First-principles data

We ran DFT (r2SCAN) on scandium niobium carbide (ScNbC) in Pmmn and found that its Nb–C nearest-neighbor distance is 2.20 Å and its Sc–C nearest-neighbor distance is 2.25 Å.
When strontium platinum titanium oxide (Sr4PtTi3O12) in P4/m is calculated with DFT (r2SCAN), the Ti–O nearest-neighbor distance is 1.94 Å, the Pt–O nearest-neighbor distance is 1.99 Å and the Sr–O nearest-neighbor distance is 2.61 Å.